Relaxed structures from a DFT study of C on As's site next to Te on As's site in InGaAs2 (P-4m2); In and Ga in alternate (001) planes (the real alloy is mostly random)

They can include metastable forms, forms that only their symmetry keeps from distorting, and reference structures, such as a clean host or a free molecule. Many lattices were held, and may come from another functional. Learned potentials proposed many of the starting structures, and made any amorphous part.

A supercell with the defect (106 As, 1 C, 54 Ga, 54 In and 1 Te atoms), relaxed in r2SCAN:
216
Lattice="12.459 -12.459 0 12.459 12.459 0 0 0 17.7673" pbc="T T T"
In 8.297 -8.283 0.002
In 16.617 -4.202 0.001
In 4.158 -4.099 0.003
In 8.308 -4.13 0.003
In 12.463 -4.137 0.006
In 12.453 0.009 0
In 16.608 -0.016 0.004
In 20.757 -0.019 0.003
In 12.453 4.148 0
In 16.608 4.173 0.004
In 8.308 8.288 0.002
In 12.463 8.293 0.005
In 4.188 0.29 0.26
In 4.188 3.867 0.261
Te 12.552 -10.381 1.62
As 16.63 -6.295 1.588
As 8.302 -6.215 1.608
As 12.476 -6.215 1.622
As 8.299 -2.059 1.607
As 12.458 -2.065 1.611
As 16.613 -2.106 1.601
As 20.761 -2.087 1.608
As 4.17 -2.006 1.59
C 4.233 2.079 1.638
As 8.211 2.079 1.615
As 12.417 2.079 1.612
As 16.585 2.079 1.601
As 20.723 2.078 1.593
As 8.3 6.216 1.606
As 12.458 6.223 1.611
As 16.613 6.263 1.602
As 12.476 10.371 1.62
Ga 5.941 2.074 2.743
Ga 10.379 -6.222 2.948
Ga 2.658 2.074 2.873
Ga 10.312 2.074 2.95
Ga 10.379 10.37 2.947
Ga 6.223 -6.224 2.964
Ga 14.585 -6.245 2.961
Ga 2.126 -2.067 2.961
Ga 6.22 -2.064 2.973
Ga 10.372 -2.076 2.954
Ga 14.538 -2.086 2.959
Ga 18.682 -2.088 2.964
Ga 14.506 2.074 2.959
Ga 18.652 2.074 2.968
Ga 6.22 6.211 2.972
Ga 10.373 6.224 2.953
Ga 14.538 6.233 2.959
Ga 22.686 2.075 3.067
As 6.201 0.051 4.247
As 6.202 4.097 4.249
As 14.605 -8.353 4.261
As 10.385 -8.286 4.335
As 10.386 -4.154 4.312
As 14.541 -4.163 4.312
As 18.692 -4.161 4.315
As 6.233 -4.15 4.315
As 2.149 0.043 4.26
As 10.37 0 4.309
As 14.53 -0.005 4.312
As 18.685 -0.006 4.315
As 22.843 -0.022 4.334
As 10.37 4.15 4.308
As 14.53 4.154 4.312
As 18.685 4.154 4.315
As 10.386 8.304 4.312
As 14.541 8.312 4.312
In 8.296 -8.293 5.939
In 12.516 -8.343 5.881
In 4.157 -4.151 5.922
In 12.465 -4.156 5.918
In 16.616 -4.15 5.922
In 8.308 -4.142 5.922
In 0.058 0.043 5.879
In 4.184 -0.02 5.92
In 8.267 0.026 5.878
In 12.447 0.003 5.914
In 16.605 0.001 5.924
In 20.754 -0.008 5.939
In 8.268 4.131 5.879
In 4.184 4.176 5.919
In 12.447 4.156 5.915
In 16.605 4.157 5.924
In 8.308 8.3 5.92
In 12.465 8.315 5.917
As 12.476 -10.38 7.531
As 12.477 -6.254 7.501
As 8.309 -6.216 7.537
As 16.619 -6.221 7.537
As 4.16 -2.081 7.537
As 8.3 -2.051 7.51
As 12.458 -2.076 7.525
As 16.612 -2.076 7.533
As 20.768 -2.086 7.536
As 4.163 2.079 7.515
As 8.3 2.079 7.519
As 12.456 2.079 7.527
As 16.611 2.079 7.531
As 20.768 2.079 7.533
As 8.3 6.209 7.509
As 12.457 6.236 7.524
As 16.612 6.233 7.533
As 12.476 10.413 7.499
Ga 10.391 -10.385 8.881
Ga 6.23 -6.227 8.888
Ga 10.398 -6.238 8.874
Ga 14.539 -6.238 8.879
Ga 2.08 -2.072 8.879
Ga 6.237 -2.074 8.883
Ga 10.377 -2.075 8.875
Ga 14.533 -2.082 8.884
Ga 18.689 -2.084 8.887
Ga 2.1 2.074 8.881
Ga 6.229 2.074 8.879
Ga 10.376 2.074 8.877
Ga 14.532 2.074 8.882
Ga 18.687 2.074 8.885
Ga 6.237 6.222 8.883
Ga 10.377 6.223 8.875
Ga 14.533 6.23 8.884
Ga 10.398 10.387 8.873
As 10.395 -8.309 10.238
As 14.546 -8.31 10.238
As 10.39 -4.157 10.237
As 14.534 -4.162 10.237
As 18.693 -4.161 10.239
As 6.234 -4.148 10.239
As 2.087 0.001 10.238
As 6.233 0.001 10.239
As 10.377 -0.001 10.237
As 14.534 -0.003 10.236
As 18.689 -0.003 10.237
As 22.854 0 10.237
As 6.234 4.148 10.239
As 10.377 4.15 10.237
As 14.535 4.153 10.235
As 18.69 4.153 10.237
As 10.389 8.307 10.236
As 14.534 8.311 10.236
In 8.311 -8.298 11.838
In 12.473 -8.303 11.85
In 16.614 -4.158 11.845
In 4.154 -4.141 11.845
In 0.014 0.002 11.849
In 12.457 0 11.843
In 16.611 0 11.846
In 20.77 -0.002 11.838
In 12.457 4.157 11.843
In 16.611 4.158 11.846
In 8.306 8.286 11.85
In 12.467 -4.165 11.859
In 8.305 -4.128 11.851
In 4.161 0.016 11.853
In 8.305 0.008 11.855
In 4.161 4.143 11.853
In 8.304 4.15 11.855
In 12.467 8.322 11.857
As 8.304 -6.217 13.443
As 20.763 -2.084 13.442
As 20.765 2.079 13.444
As 12.477 -10.381 13.46
As 12.487 -6.243 13.479
As 16.623 -6.233 13.454
As 4.164 -2.067 13.455
As 8.289 -2.058 13.477
As 12.457 -2.078 13.454
As 16.611 -2.079 13.453
As 4.159 2.079 13.471
As 8.299 2.079 13.467
As 12.461 2.079 13.452
As 16.614 2.079 13.453
As 8.287 6.216 13.476
As 12.457 6.236 13.454
As 16.611 6.238 13.452
As 12.486 10.4 13.478
Ga 10.39 -10.386 14.782
Ga 14.58 -6.259 14.841
Ga 6.229 -6.22 14.805
Ga 10.381 -6.217 14.79
Ga 2.12 -2.052 14.84
Ga 10.379 -2.074 14.808
Ga 14.535 -2.085 14.808
Ga 18.688 -2.09 14.805
Ga 2.083 2.074 14.835
Ga 6.233 2.075 14.847
Ga 10.382 2.074 14.804
Ga 14.536 2.074 14.807
Ga 18.689 2.074 14.806
Ga 10.379 6.221 14.807
Ga 14.535 6.233 14.808
Ga 10.381 10.364 14.789
Ga 6.208 -2.041 14.851
Ga 6.208 6.19 14.851
As 10.353 -8.303 16.133
As 22.813 -0.008 16.132
As 14.658 -8.337 16.226
As 10.386 -4.153 16.162
As 14.541 -4.163 16.166
As 18.692 -4.164 16.163
As 6.232 -4.144 16.164
As 2.199 0.027 16.225
As 6.164 0.032 16.235
As 10.38 0 16.159
As 14.533 -0.005 16.161
As 18.685 -0.006 16.158
As 6.163 4.12 16.235
As 10.38 4.15 16.159
As 14.533 4.154 16.16
As 18.685 4.156 16.158
As 10.387 8.301 16.161
As 14.541 8.313 16.166
In 12.479 -8.155 17.63
In 12.479 12.312 17.631
In 8.297 0.024 17.759
In 8.297 4.133 17.758
